Compound & Space group & Theory & Formation energy [eV per atom] \\
\hline
Zn4SSe2Te & Amm2 & LDA & -0.64 \\